La7Ac (space group Fm-3m) by r²SCAN -> energy of mixing from Ac and La in the Fm-3m structure 4.591 meV/atom, Poisson's ratio (Hill average) 0.284, longitudinal speed of sound in a polycrystal 2.421 km/s, transverse speed of sound in a polycrystal 1.330 km/s, elastic Debye temperature 131.5 K